Simulation summary

Q: What does transition-state theory on HSE06-D3(BJ)//r2SCAN+rVV10 give for (cyclopentadienyl)tris(dimethylamido)hafnium adsorbed on a full inhibitor layer of acetic acid (bound by AcOH + NH2* → C2H3O2* + NH3; 4.3 per nm²), less one molecule per cell, on NH2/NH-terminated amorphous Si3N4 (4.3 NH2/nm², 4.3 NH/nm²) (A = 1.16 nm², P = 10 Pa) (remark: not checked against measurements; one patch of a glass that a learned potential made; the slab has a lower form; with estimated vibrations)?
A: The log10 of the equilibrium fractional coverage by the intact molecule at 250 °C, ignoring reactions is -7.3.

Task: estimate the transition-state theory on optB88-vdW//r2SCAN+rVV10 result for SnCl4 adsorbed on amorphous SiO2 with 4.1 OH per 100 Å² of surface (A = 1.45 nm², P = 10 Pa) (remark: not checked against measurements; one patch of a glass that a learned potential made; the slab has a lower form).
Answer: log10 of the equilibrium fractional coverage by the intact molecule at 250 °C, ignoring reactions -4.8

Q: What does transition-state theory on optB88-vdW//r2SCAN+rVV10 give for RuO4 adsorbed on a full inhibitor layer of butylamine (bound by BuNH2 → C4H10N* + ½ H2; 5.6 per nm²) on clean (100)-oriented TiN surface (A = 1.78 nm², P = 10 Pa) (remark: not checked against measurements; with estimated vibrations)?
A: The log10 of the equilibrium fractional coverage by the intact molecule at 250 °C, ignoring reactions is 0.0.

Q: What does transition-state theory on r2SCAN+rVV10 give for bis(cyclopentadienyl)dimethylhafnium adsorbed on a full inhibitor layer of butanal (bound by butanal → C4H7O* + ½ H2; 4.0 per nm²), less one molecule per cell, on bare tungsten(110) (A = 1.48 nm², P = 10 Pa) (remark: not checked against measurements; with estimated vibrations)?
A: The log10 of the equilibrium fractional coverage by the intact molecule at 250 °C, ignoring reactions is -5.7.